First-principles data

DD-PBE0 on HSE06 geometries run on alpha-quartz silicon(IV) oxide (#154), Hf replacing Si neighboring a missing O atom, charge +1, spin 1/2, about C1 symmetry, nucleus: O with 2 Si at 1.60 to 1.62 Å, 3.84 Å from the atom with the most spin (remark: this charge is never the stable one) finished: ¹⁷O isotropic hyperfine coupling constant = -2.71 MHz, ¹⁷O anisotropic hfi parameter (A∥ − a)/2 = -0.62 MHz, nuclear quadrupole coupling constant of ¹⁷O = -5.47 MHz, net spin within the atom's Voronoi cell = 0.003 electrons